Zr4Cd2O (100) surface in C2/m
functional: r2SCAN
workfunction: 4.03 eV

Ta4Nb3 in R-3m, (11-20) surface
functional: r2SCAN
workfunction: 4.71 eV